HSE06 + SOC gives the GaAs1−xPx (x = 0.125)/GaAs interface (substrate: GaAs(001)) a ΔE_c (GaAs relative to GaAs0.875P0.125) of -0.0641 eV, a ΔE_v (GaAs0.875P0.125 relative to GaAs) of -0.0335 eV, a calculated bandgap of GaAs0.875P0.125 of 1.40 eV and a calculated bandgap of GaAs of 1.30 eV.
HSE06 + SOC predicts that the MgxZn1−xO (x = 0.125)/Mg0.25Cd0.125Zn0.625O interface (substrate: GaN(0001)) has a ΔE_c (Mg0.25Cd0.125Zn0.625O relative to Mg0.125Zn0.875O) of -0.191 eV, a calculated bandgap of Mg0.125Zn0.875O of 2.73 eV and a calculated bandgap of Mg0.25Cd0.125Zn0.625O of 2.66 eV.
HSE06 + SOC predicts that the GaP1−xSbx (x = 0.125)/AlAs1−xPx (x = 0.125) interface (substrate: GaAs(001)) has a ΔE_c (AlAs0.875P0.125 relative to GaP0.875Sb0.125) of -0.0886 eV, a ΔE_v (GaP0.875Sb0.125 relative to AlAs0.875P0.125) of 0.560 eV, a calculated bandgap of GaP0.875Sb0.125 of 1.50 eV and a calculated bandgap of AlAs0.875P0.125 of 1.97 eV.
HSE06 + SOC predicts that the InxGa1−xP (x = 0.75)/InP interface (substrate: In0.75Ga0.25P(110)) has a ΔE_c (InP relative to In0.75Ga0.25P) of -0.0204 eV, a ΔE_v (In0.75Ga0.25P relative to InP) of -0.113 eV, a calculated bandgap of In0.75Ga0.25P of 1.56 eV and a calculated bandgap of InP of 1.43 eV.
a dielectric-dependent hybrid + SOC gives the BaZrxGe1−xO3 (x = 0.75)/PbHfxGe1−xO3 (x = 0.75) interface (substrate: PbHf0.75Ge0.25O3(001)) (remark: this method failed a lab check: barrier for electrons) a ΔE_c (PbHf0.75Ge0.25O3 relative to BaZr0.75Ge0.25O3) of -1.20 eV.
a dielectric-dependent hybrid + SOC predicts that the SrHfO3/SrxPb1−xHfO3 (x = 0.5) interface (substrate: KTa0.75Nb0.25O3(001)) (remark: this method failed a lab check: barrier for electrons) has a ΔE_c (Sr0.5Pb0.5HfO3 relative to SrHfO3) of -1.26 eV.
HSE06 + SOC predicts that the InAs/InP interface (substrate: InAs(001)) has a ΔE_c (InP relative to InAs) of 0.476 eV, a ΔE_v (InAs relative to InP) of 0.233 eV, a calculated bandgap of InAs of 0.300 eV and a calculated bandgap of InP of 1.01 eV. Experiment gives the interface of InP with InAs a conduction band offset of 0.5 eV (InP's edge is the higher).
a dielectric-dependent hybrid + SOC gives β-Al1.25In0.25Ga0.5O3/β-AlIn0.5Ga0.5O3 on β-Al1.25In0.25Ga0.5O3(001) a ΔE_c (β-AlIn0.5Ga0.5O3 relative to β-Al1.25In0.25Ga0.5O3) of -0.514 eV, a calculated bandgap of β-Al1.25In0.25Ga0.5O3 of 6.00 eV and a calculated bandgap of β-AlIn0.5Ga0.5O3 of 5.14 eV.